First-principles data

We ran r2SCAN on Au1 O1 Rb1 (I4/mmm) and found that its volume is 24.1 Å3/atom. We ran r2SCAN on Ta2NbW5Os (C2/m) and found that its volume is 16.3 Å3/atom. When Al1 As1 O6 Sr2 (Fm-3m) is calculated with r2SCAN, the volume is 10.7 Å3/atom. We ran r2SCAN+rVV10 on Sc5ZnSb3 (P63/mcm) and found that its volume is 21.2 Å3/atom. When Hf1 N1 Nb1 O3 (P-1) is calculated with r2SCAN, the volume is 11.2 Å3/atom. We ran r2SCAN on Hf2 O3 S1 (Pcca) and found that its volume is 12.2 Å3/atom. We ran r2SCAN on Chevrel-phase CuMo3S4 (P-1) and found that its volume is 17.1 Å3/atom. We ran HSE06+D3 on As1 Ga1 Se1 Si1 (P-6m2) and found that its volume is 22.6 Å3/atom. We ran HSE06 on Ga24 In7 O48 Sb1 (P1) and found that its volume is 11.5 Å3/atom. We ran r2SCAN on Bi1 Ga1 O6 Te1 (P-31c) and found that its volume is 12.8 Å3/atom. We ran r2SCAN on Na2PdSnSe4 (I4/mcm) and found that its volume is 24.5 Å3/atom. We ran r2SCAN+U on Y2Hf2O7 pyrochlore and found that its volume is 13.0 Å3/atom. When full-Heusler Ru2TaAl is calculated with r2SCANh, the volume is 14.4 Å3/atom. When As3 Hf3 K2 P4 Pd9 (P-6) is calculated with r2SCAN+rVV10, the volume is 16.9 Å3/atom. We ran HSE06 on Gd3 H1 K3 N1 O5 (C2/m) and found that its volume is 15.9 Å3/atom. We ran r2SCAN+rVV10 on Ge2 Hf1 Se2 (P4/nmm) and found that its volume is 20.0 Å3/atom. We ran r2SCAN+rVV10 on SrNdSbS4 (Pnma) and found that its volume is 24.5 Å3/atom. We ran r2SCAN+rVV10 on Ni2 Sb1 Sn1 (Pmmn) and found that its volume is 16.8 Å3/atom. When Hf1 Li2 Mg1 O4 (P2/c) is calculated with r2SCAN, the volume is 9.9 Å3/atom. We ran r2SCAN+rVV10 on F6 Si1 Sn1 (C2/c) and found that its volume is 12.2 Å3/atom. We ran r2SCAN on C1 Mn2 Zn1 (P6_3/mmc) and found that its volume is 11.4 Å3/atom. When B2 H1 Ni2 W2 (Amm2) (spin-restricted) is calculated with r2SCAN, the volume is 9.2 Å3/atom. When Co1 Nd1 Si1 (P2_13) is calculated with r2SCAN+rVV10, the volume is 18.8 Å3/atom. When Ta4N3 (R-3m) is calculated with r2SCAN, the volume is 11.8 Å3/atom.